Calculated properties

At the dielectric-dependent range-separated hybrid r2SCAN level, Hf substitutional at the Mo site of freestanding single-layer 2H-MoS2 (remark: such values missed their lab check) shows a transition level above valence band (-1/-2) of 2.13 eV, a transition level below conduction band (-1/-2) of 0.62 eV and a transition level relative to the vacuum level (-1/-2) of -4.53 eV.

According to r2SCAN with HSE06 band edges, Ru on the Li site in ferroelectric LiNbO3 (R3c) (remark: less sure for a partly filled d or f shell; the host's gap is unsure) has a transition level above valence band (+3/+2) of 2.67 eV, a transition level below conduction band (+3/+2) of 2.36 eV, a transition level above valence band (+2/+1) of 2.93 eV and a transition level below conduction band (+2/+1) of 2.10 eV.